Calculations on α-GaGeTe with HSE06 yield a computed smallest valence-to-conduction band separation at the same k-point of 0.91 eV.
With DD-RSH-CAM with spin-orbit coupling, we obtain for Sr3Zr2O7 (Cmc21) a computed energy gap of 6.8 eV.
Calculations on the (110) surface plane of SrCaYBiO6 (P-1) with r²SCAN yield a γ_surf of 1.2 J m⁻².
Calculations on MgSeO3 (Pnma) with r2SCAN+rVV10 yield a shear modulus of 65 GPa and a modulus of elasticity of 160 GPa.